{"compound": "thermal ALD of Mo on Mo(110) from MoH2(EtCp)2, then NH3", "system": "doses: 10 Pa for 2 s then 100 Pa for 10 s, with 5 s purges", "method": "a mean-field microkinetic model on RPBE//rev-vdW-DF2 (worse than guessing on published processes)", "remark": "this model missed its lab check; the precursor already loosens a ligand as it lands; the model has no sink for the precursor's carbon, so any that stays limits growth; no growth of Mo, with solid Mo2C favoured; that may be false, as this functional puts deposition too far uphill; not yet steady", "net number of Mo atoms deposited per unit area per cycle at 200 °C [atoms/nm²]": 0.014}
{"compound": "germanium (100) surface in the 2×1 reconstruction with one fluorine atom at each end of every dimer", "system": "etch step (*Ge)2(*GeF)GeF + HF(g) → (*Ge)2GeF2 + *GeHF (HF breaking the Ge-Ge dimer bond), supercell cross-section 1.28 nm²", "method": "r2SCAN+rVV10", "Ge-F distance at the transition state (a bond that the reaction forms) [Å]": 2.13, "Ge-H distance at the transition state (a bond that the reaction forms) [Å]": 2.37, "fluorine–hydrogen separation in the transition state for the bond that breaks [angstrom]": 0.97, "TS bond distance of the Ge–Ge bond cleaved in the reaction [angstrom]": 3.23}
{"compound": "the gas-phase reaction GaCpMe2 → GaMe2 + Cp", "method": "r2SCAN-D4//PBE0-D3(BJ)", "remark": "not checked against measurements", "DH_298 (bond dissociation enthalpy) [kJ/mol]": 278.2}
{"compound": "diamond cubic Si", "space_group": "Fd-3m", "system": "interstitial C next to interstitial C, charge -1, spin 1/2, about Cs symmetry, nucleus: Si with 4 Si at 2.32 to 2.36 Å, 3.43 Å from the atom with the most spin, mean of 2 alike", "method": "r2SCAN on HSE06 geometries", "Voronoi spin population of the atom [electrons]": 0.032}
{"compound": "gaseous Ta(NEt2)2⁻", "system": "triplet, anion of: bis(diethylamido)tantalum", "method": "ωB97M-V//ωB97X-D3(BJ)", "remark": "the singlet is spin-contaminated, so the true gap is probably about twice this; a ground state's spin is unsure", "ΔE_elec(singlet − triplet) [eV]": 0.33}
{"compound": "beta-trisilicon tetranitride", "system": "Ta_i, charge +3, spin 1, about S6 symmetry, nucleus: N with 3 Si at 1.69 to 1.74 Å, 4.47 Å from the atom with the most spin, mean of 6 alike", "method": "HSE", "isotropic ¹⁴N hfcc [MHz]": 0.58, "axial part b of the ¹⁴N hyperfine interaction (A∥ = a_iso + 2b) [MHz]": 0.15, "¹⁴N quadrupole coupling constant e²qQ/h [MHz]": -2.40, "quadrupolar asymmetry parameter η_Q": 0.09, "Voronoi spin population of the atom [electrons]": 0.003, "local p-channel spin population (PAW-sphere projection) [electrons]": 0.002}
{"compound": "amorphous form of InGaZnO4", "system": "O atom (bonded to 2 In and 1 Ga; 3.53 Å from the defect) at an O vacancy holding one H (charge +1; as H on metal; the missing O was bonded to 2 In and 1 Ga; nearest metals Ga at 1.9 Å, In at 2.1 Å, In at 2.7 Å, In at 3.5 Å and In at 3.6 Å)", "method": "r²SCAN", "remark": "such values missed their lab check; a learned potential made the glass", "electric quadrupole coupling constant C_Q of the O-17 nucleus [MHz]": 5.38, "η_Q": 0.30}
{"compound": "O vacancy near the interface of amorphous SiO2 on single-layer MoS2", "system": "2.5 Å into the amorphous SiO2 from interface 1, total charge +1, reaction: Si-H-Si → Si-Si + H on a nearby anion", "method": "HSE06+D3(BJ)", "remark": "one path at one site in one model; not checked against measurements", "forward energy barrier [eV]": 2.79}
{"compound": "gas-phase dissociative electron attachment e⁻ + Ir(CO)(PMe3) → Ir(CO)⁻ + PMe3", "method": "ωB97M-V//ωB97X-D3(BJ)", "remark": "not checked against measurements; includes a large, rough spin-orbit shift", "thermochemical threshold at 0 K [eV]": 1.41}
{"compound": "Al(CH3)2I adsorbed on Cu(111)", "method": "rev-vdW-DF2", "nearest surface Cu distance from adsorbate Al [angstrom]": 2.64, "nearest surface Cu distance from adsorbate I [angstrom]": 2.76, "Al–C bond length in the adsorbate [angstrom]": 1.98, "Al–I bond length in the adsorbate [angstrom]": 3.04}
{"compound": "wurtzite Al0.67Sc0.33N alloyed with Y at 8.33% of the cation sites", "system": "(0001) thin film, in-plane biaxial strain +3%, one Al28Sc16Y4N48 quasirandom supercell, homogeneous ferroelectric switching along the path through the planar h-BN-like configuration", "method": "r2SCAN+rVV10", "ferroelectric polarization P_s along c, half of the total reversal 2P_s [μC/cm2]": 76.8, "mean anion–cation relative displacement [angstrom]": 0.739, "effective charge per anion over the polarisation reversal path [e]": -3.16}
{"compound": "bare anatase TiO2(101)", "system": "Cl atom (in ClMoO2; bonded to Mo, and to Ti of the surface) of the adsorbed product of the step MoO2Cl2 → MoO2Cl* + Cl*, coverage 0.86 per nm²", "method": "PBEsol ΔSCF on r2SCAN+rVV10 geometries", "remark": "its lab check passed, but had no case like this; the product may have lower forms", "Cl 2p3/2 core-level binding energy (CLBE, from the surface's pre-adsorption vacuum level, aligned to one measured peak) [eV]": 205.10}
{"compound": "NH* + O* → OH* + N* step on the Al/Co-terminated (110) facet of CoAl", "method": "rev-vdW-DF2", "remark": "this method missed its lab check", "activation barrier from reactants adsorbed at infinite separation [eV]": 1.42}
{"compound": "wurtzite gallium mononitride", "system": "nearest-neighbor Fe_Ga–V_N pair, charge 0, spin 2, about Cs symmetry, nucleus: Ga with 3 N at 1.94 Å, 3.08 Å from the atom with the most spin", "method": "HSE", "remark": "the isotropic part lacks core polarization", "⁶⁹Ga isotropic hyperfine coupling [MHz]": 10.7, "axial hyperfine coupling constant b of ⁶⁹Ga (with A∥ = a + 2b) [MHz]": 1.05}
{"compound": "amorphous ternary oxide containing gallium and zinc in a mole ratio of 1 to 1", "system": "Ga atom (bonded to 4 O; 3.82 Å from the defect) at an O vacancy holding one H (charge -1; as H on metal; the missing O was bonded to 2 Ga and 2 Zn; nearest metals Zn at 1.9 Å, Ga at 2.1 Å, Ga at 2.1 Å, Zn at 2.2 Å and Zn at 3.2 Å)", "method": "HSE06 on r2SCAN geometries", "remark": "such values missed their lab check; a learned potential made the glass; metals trap two of the electrons, and in HSE06 such forms are almost never as stable as charge +1", "⁷¹Ga NMR quadrupolar coupling parameter C_Q [MHz]": 6.7}
{"compound": "In-substituted Al0.75Sc0.25N in the zinc blende structure, with an In cation site fraction of 4.17%", "system": "unstressed, disorder represented by a single Al34Sc12In2N48 quasirandom cell", "method": "HSE06 on r2SCAN+rVV10 geometries", "remark": "this method missed its lab check", "calculated bandgap (counting any defect levels) [eV]": 4.13}
{"compound": "In-Ga-Zn oxide (amorphous, 2:1:3 metal atomic ratio)", "system": "O atom (bonded to 3 In and 1 Zn; 3.71 Å from the defect) at interstitial H (charge +1; as a hydroxyl; nearest metals Zn at 2.3 Å, Zn at 2.3 Å, Zn at 2.7 Å, Zn at 2.7 Å and Ga at 2.8 Å)", "method": "r²SCAN", "remark": "such values missed their lab check; a learned potential made the glass", "electric quadrupole coupling constant C_Q of the O-17 nucleus [MHz]": 3.59, "η_Q": 0.13}
{"compound": "the reaction CH3N(CH3)CHCN(CH3)CH3* + O* → CH3N(CH2)CHCN(CH3)CH3* + OH* on Co(0001)", "method": "RPBE//rev-vdW-DF2", "remark": "not checked against measurements", "ΔE_r (each adsorbed species calculated separately) [eV]": 0.37}
{"compound": "trigonal Ta2N (tantalum heminitride)", "space_group": "P-3m1, No. 164", "system": "Al randomly substituted for Ta, Ta-site fraction 18%, overall site fraction 12.1/100", "method": "GGA-PBEsol", "typical d_NN(Al–Al) [angstrom]": 2.88, "typical separation of Al from its nearest N neighbour [angstrom]": 2.10, "typical separation of Al from its nearest Ta neighbour [angstrom]": 2.82, "typical d_NN(N–N) [angstrom]": 2.90, "typical separation of N from its nearest Ta neighbour [angstrom]": 2.14, "typical d_NN(Ta–Ta) [angstrom]": 2.91}
{"compound": "(111) facet of MgO, hydroxylated to 13.1 bridging OH per nm²", "system": "Cl atom (no bond to the surface; accepting 3 H bonds from O) of reacted HCl (split into Cl (with no bond to the surface) and H (on O)), θ = 1.09 nm⁻²", "method": "PBEsol ΔSCF on r2SCAN+rVV10 geometries", "remark": "not checked against measurements; other products may be lower", "Cl 2p3/2 core-level shift (CLS) from the line of Cl bound to H in gas-phase HCl [eV]": -6.82}
{"compound": "MoF3 on the Si-terminated (110) surface of Mo5Si3", "method": "rev-vdW-DF2", "remark": "this method missed its lab check", "adsorption energy (negative values indicate binding) [eV]": -3.40, "energy of formation from Mo(s), HF(g) and H2(g) [eV]": -1.89}
{"compound": "L12 zirconium trialuminide", "system": "r2SCAN-optimized geometry", "method": "r²SCAN", "ρ₀λ figure of merit in the constant-mean-free-path approximation [×10⁻¹⁶ Ω m²]": 9.72}
{"compound": "N vacancy close to the Si3N4/GaN interface for the two polar orientations of GaN", "system": "3.9 Å into GaN from interface 1, Ga-polarity (0001) face of GaN touching Si3N4, 4 bonds to Ga", "method": "TASK", "remark": "one site in one model; shallow levels aren't counted", "stable charge state q at E_F = E_V (GaN) [e]": 1, "most stable defect charge when the Fermi energy is at the bottom of the GaN conduction band [e]": -1}
{"compound": "L12 VRh3", "system": "r2SCAN-optimized geometry", "method": "LAK", "ρ₀λ figure of merit in the constant-mean-free-path approximation [×10⁻¹⁶ Ω m²]": 9.41}
{"compound": "single Mg atom on free-standing ML 1H-WSe2 with one empty Se column", "method": "rev-vdW-DF2 on r2SCAN+rVV10 geometries", "remark": "the same calculation in r2SCAN+rVV10 missed its lab check", "depth of the deepest binding site below the free-atom energy (positive if bound) [eV]": 0.66, "ΔE_TS for atom permeation, referenced to the gas-phase atom [eV]": 2.01, "ΔE at the most stable site, relative to an adatom on the defect-free sheet [eV]": -0.40, "transition-state energy for passing through the sheet, relative to an adatom on the pristine sheet [eV]": 2.26}
{"compound": "amorphous HfO2 with 6.7×10¹⁴ OH/cm²", "system": "reaction [C5H7O2]* + Hf(NEtMe)4 → NEtMe* + [C5H7O2]Hf(NEtMe)3* (Hf(NEtMe)4 = tetrakis(ethylmethylamido)hafnium) at a full inhibitor layer of acetylacetone (enol) (bound by Hacac + OH* → C5H7O2* + H2O; 3.3 per nm²), less one molecule per cell,, simulation cell cross-section 1.19 nm²", "method": "r2SCAN+rVV10", "remark": "not checked against measurements; crowded by its periodic images; from a constrained structure, not a true saddle; one patch of a glass that a learned potential made", "activation energy from the adsorbed state [eV]": 2.23}
{"compound": "wurtzite AlN", "space_group": "P63mc", "system": "interstitial H, net spin 0 μB at charge +1 and 1 μB at charge 0, in a metastable form at charge +1", "method": "HSE06 + one-dimensional multiphonon theory", "remark": "one charge is never the lowest (negative U); the carrier changes its orbital on the way; one vibration describes it poorly; from an extrapolated curve; other routes probably dominate; such values missed their lab check badly, and real capture can be far faster", "electron trapping cross-section at 300 K, direct multiphonon mechanism, trap charge +1 before capture [cm²]": 6.8e-15, "electron trapping cross-section at 150 K, direct multiphonon mechanism, trap charge +1 before capture [cm²]": 1.3e-14, "electron trapping cross-section at 450 K, direct multiphonon mechanism, trap charge +1 before capture [cm²]": 5e-15, "electron capture coefficient C_n at 300 K by direct multiphonon capture, initial charge state +1 [cm³/s]": 1.4e-07, "E_σ for electron capture near 300 K, initial charge state q = +1 [eV]": -0.02}
{"compound": "180° polarization domain wall on (10-10) in wurtzite-structure Al0.833Mg0.083Hf0.083N", "system": "IDB* boundary (zigzag), random-alloy model with 216 sites, one configuration only", "method": "HSE06 on r2SCAN+rVV10 geometries", "remark": "not checked against measurements", "domain wall energy [mJ/m²]": 203}
{"compound": "isolated system of one neutral selenium atom and one neutral lanthanum atom", "system": "lowest state found, referenced to the free atoms", "method": "scalar-relativistic ωB97M-V", "remark": "not checked against measurements", "energy relative to the separated atoms at R = 2.2 Å [eV]": -4.063}
{"compound": "MoH2Cp2 adsorbed on Si-terminated hexagonal MoSi2(10-11)", "method": "r2SCAN+rVV10//rev-vdW-DF2", "remark": "the same calculation in rev-vdW-DF2 missed its lab check on binding energies", "Gibbs adsorption energy within the harmonic approximation at 200 °C and 10 Pa [eV]": -0.02, "Gibbs adsorption energy within the harmonic approximation at 300 °C and 10 Pa [eV]": 0.25, "Gibbs adsorption energy within the harmonic approximation at 400 °C and 10 Pa [eV]": 0.51}
{"compound": "reaction TiCl3(NH3)(g) + e⁻ → TiCl2(NH3)⁻(g) + Cl(g)", "method": "ωB97M-V//ωB97X-D3(BJ)", "remark": "not checked against measurements; a ground state's spin is unsure; spin-contaminated", "thermochemical threshold at 0 K [eV]": 3.97}
{"compound": "aqueous [WO2(H3SiO4)2(H2O)2] complex", "system": "distorted octahedral, singlet, ligand bound by 2 O, protonated at O ×6; ligand, in any protonation state: silicate", "method": "ωB97M-V/SMD//B3LYP-D4 with no outer waters", "IAO partial charge of W [e]": 2.06, "mean intrinsic atomic orbital (IAO) charge per H3SiO4 ligand [e]": -0.39, "mean IAO partial charge per oxo oxygen [e]": -0.71, "IAO group charge averaged over the water ligands [e]": 0.07, "maximum hydrogen IAO charge [e]": 0.434}